DFT results

Calculations on SrLa4Au5 in P4/mmm with r²SCAN yield a bulk modulus B of 64 GPa.
Calculations on the 99Ru Mössbauer parameters of Cs3RuOF5 in No. 107 with r²SCAN yield a δ(Ru) relative to metallic Ru of -0.44 mm/s, a Ru quadrupole interaction eQV_zz of 0.50 mm/s, a principal component of the electric field gradient at the ruthenium site of 6.41 ×10²¹ V/m² and an EFG asymmetry parameter η at the Ru site of 0.00.
Calculations on WAl5 in R-3c with r²SCAN yield an interband part of Im ε(ω) at a photon energy of 0.5 eV of 11, an interband part of Im ε(ω) at a photon energy of 0.75 eV of 8.1, an interband part of Im ε(ω) at a photon energy of 1 eV of 20, an interband part of Im ε(ω) at a photon energy of 1.25 eV of 32, an interband part of Im ε(ω) at a photon energy of 1.5 eV of 29 and an interband part of Im ε(ω) at a photon energy of 2 eV of 29.
Calculations on PuRh3 in No. 221 with r²SCAN yield a net magnetic moment μ of 0.00 μB/atom.
With r2SCAN+rVV10, we obtain for AgSbSe in No. 62 an E(VB) − E(VB−1) of 0.05 eV.
Calculations on MnCrAsO6 in No. 102 with r2SCAN+U yield a bulk modulus B of 242 GPa.
Calculations on La2Ga3Ge4 in No. 64 with r²SCAN yield a maximum ρλ over the transport axes of 140 ×10⁻¹⁶ Ω m².
Calculations on FeCoRh2 in No. 123 with r²SCAN yield an abs. cross section per particle volume (small sphere in water, 400–700 nm) of 11 μm²/μm³ and an abs. cross section per particle volume (small sphere in water, 700–1350 nm) of 4.5 μm²/μm³.